{"compound": "Sc31CuSe32S16 (10-1) surface", "space_group": "C2/m, #12", "method": "r2SCAN meta-GGA", "surface energy σ [J/m2]": 0.49}
{"compound": "Sc2CuLiSe4 (10-1) surface", "space_group": "P21/m, #11", "method": "r2SCAN meta-GGA", "surface energy σ [J/m2]": 0.38}
{"compound": "WN2 (tungsten dinitride)", "space_group": "P6422, #181", "system": "(20-21)-oriented surface", "method": "r2SCAN meta-GGA", "surface energy σ [J/m2]": 1.45}
{"compound": "B2S3 (boron sulfide)", "space_group": "Cm, #8", "system": "(001)-oriented surface", "method": "r²SCAN+rVV10", "surface energy σ [J/m2]": 0.15}
{"compound": "PdNiMo (001) surface", "space_group": "Pmmn, #59", "system": "no spin", "method": "r2SCAN meta-GGA", "surface energy σ [J/m2]": 2.33}
{"compound": "HgGeSe (001) surface", "space_group": "P21/m, #11", "method": "r²SCAN+rVV10", "surface energy σ [J/m2]": 0.33}
{"compound": "LuGdRb2O4 (110) surface", "space_group": "P2/m, #10", "method": "r²SCAN+rVV10", "surface energy σ [J/m2]": 0.96}
{"compound": "MoZrC2 (10-12) surface", "space_group": "P63/mmc, #194", "method": "r2SCAN meta-GGA", "surface energy σ [J/m2]": 2.46}
{"compound": "ordered ZrCoGa1.5Al3.5 (010) surface", "space_group": "Pmm2, #25", "system": "no spin", "method": "r2SCAN meta-GGA", "surface energy σ [J/m2]": 1.65}
{"compound": "RbLaO(CO3)", "space_group": "P-6m2", "system": "(0001) surface", "method": "r2SCAN meta-GGA", "surface energy σ [J/m2]": 0.65}
{"compound": "Ta4Ti6Hg4O25 (010) surface", "space_group": "C2, #5", "method": "r²SCAN+U", "surface energy σ [J/m2]": 0.82}
{"compound": "PdPbSn", "space_group": "Cmce", "system": "(100) surface", "method": "r2SCAN meta-GGA", "surface energy σ [J/m2]": 0.55}
{"compound": "Au3Y (100) surface", "space_group": "Pmmn, #59", "method": "r2SCAN meta-GGA", "surface energy σ [J/m2]": 1.02}
{"compound": "ordered Cs1.875Na0.125PdI2Cl4 (112) surface", "space_group": "Imm2, #44", "method": "r2SCAN meta-GGA", "surface energy σ [J/m2]": 0.12}
{"compound": "mercury pyroantimonate pyrochlore (111) surface", "method": "r2SCAN meta-GGA", "remark": "may be polar", "surface energy σ [J/m2]": 1.41}
{"compound": "Pt4NiCo3 (001) surface", "space_group": "P4mm, #99", "method": "r2SCAN meta-GGA", "surface energy σ [J/m2]": 1.79}
{"compound": "ordered Zn2In0.5Al2.5S6 (01-1) surface", "space_group": "P1, #1", "method": "r2SCAN meta-GGA", "surface energy σ [J/m2]": 0.56}
{"compound": "sudburyite (palladium antimonide)", "system": "(10-11)-oriented surface", "method": "r²SCAN+rVV10", "surface energy σ [J/m2]": 1.02}
{"compound": "Ba3GeO", "space_group": "Pnma", "system": "(120) surface", "method": "r²SCAN+rVV10", "remark": "perhaps lowered by a distortion", "surface energy σ [J/m2]": 0.67}
{"compound": "SrWO4 (strontium tungstate)", "space_group": "I41/amd, #141", "system": "(101)-oriented surface", "method": "r²SCAN+rVV10", "surface energy σ [J/m2]": 0.66}
{"compound": "BeThO3", "space_group": "Pm-3m", "system": "(110) surface", "method": "r2SCAN meta-GGA", "surface energy σ [J/m2]": 0.75}
{"compound": "Ru7Ti6Mg (10-10) surface", "space_group": "R-3, #148", "method": "r2SCAN meta-GGA", "surface energy σ [J/m2]": 2.71}
{"compound": "CeThO4", "space_group": "I41/amd", "system": "(111) surface", "method": "r2SCAN meta-GGA", "surface energy σ [J/m2]": 1.07}
{"compound": "VAl3O6 (0001) surface", "space_group": "R3, #146", "method": "r²SCAN+U", "surface energy σ [J/m2]": 1.71}
{"compound": "Ni4Tb3P4 (114) surface", "space_group": "Immm, #71", "system": "no spin", "method": "r2SCAN meta-GGA", "surface energy σ [J/m2]": 1.49}
{"compound": "Ta2Zn3O8 (110) surface", "space_group": "C2/c, #15", "method": "r2SCAN meta-GGA", "surface energy σ [J/m2]": 0.74}
{"compound": "Al4Ni5Mn7 (100) surface", "space_group": "P-43m, #215", "method": "r2SCAN meta-GGA", "surface energy σ [J/m2]": 1.82}
{"compound": "MnAg3Au2", "space_group": "C2/m", "system": "(001) surface", "method": "r2SCAN meta-GGA", "surface energy σ [J/m2]": 1.09}
{"compound": "La10C2O3N5 (31-4) surface", "space_group": "C2/m, #12", "method": "r²SCAN+rVV10", "surface energy σ [J/m2]": 0.89}
{"compound": "BiBaCsTeO6 (111) surface", "space_group": "F-43m, #216", "method": "r2SCAN meta-GGA", "remark": "may be polar", "surface energy σ [J/m2]": 1.00}
{"compound": "rhombohedral Sn2K2O3 (0001) surface", "space_group": "R-3m, #166", "method": "r2SCAN meta-GGA", "remark": "may be polar", "surface energy σ [J/m2]": 0.51}
{"compound": "ZrP2 (zirconium diphosphide)", "space_group": "I4/mcm, #140", "system": "(110)-oriented surface", "method": "r2SCAN meta-GGA", "surface energy σ [J/m2]": 1.39}